orthorhombic LiAg2Cl3 in Cmcm; revTPSS; ΔE_f -0.83 eV atom⁻¹
monoclinic Cd3SnSi2O8 in C2/m; SevenNet-l3i5 (machine-learned potential); ΔE_f -1.72 eV atom⁻¹